Simulation summary

Crystal; Space group; Method; ΔHf [eV atom⁻¹]
ZnMnSb; P2_1/m; r²SCAN; -0.1